First-principles data

Calculations on LuSi in Cmcm (at stoichiometry) with PBEsol + transition-state theory with r2SCAN vibrations (remark: the same calculation in r2SCAN missed its lab check on diffusion in compounds; a lower path may exist) yield an E_a of Lu net-transport diffusivity (not tracer) at 300 °C, ∥ c of 4.51 eV, a base-10 logarithm of the net-transport diffusion coefficient of lutetium along [001], as distinct from its tracer value, in cm²/s at 100 °C of -61.8, a base-10 logarithm of the net-transport diffusion coefficient of lutetium along [001], as distinct from its tracer value, in cm²/s at 300 °C of -40.5 and a base-10 logarithm of the net-transport diffusion coefficient of lutetium along [001], as distinct from its tracer value, in cm²/s at 400 °C of -34.6. With RPBE + transition-state theory with r2SCAN vibrations, we obtain for Al2Lu in Fd-3m (0.2 at.% Lu-rich) (remark: the same calculation in r2SCAN missed its lab check on diffusion in compounds; a lower path may exist) an activation energy for net-transport (not tracer) diffusion of Lu at 300 °C of 1.71 eV, a lg D of Lu at 100 °C, mass-transport diffusivity rather than tracer diffusivity, D in cm² s⁻¹ of -27.5, a lg D of Lu at 300 °C, mass-transport diffusivity rather than tracer diffusivity, D in cm² s⁻¹ of -19.5 and a lg D of Lu at 400 °C, mass-transport diffusivity rather than tracer diffusivity, D in cm² s⁻¹ of -17.2.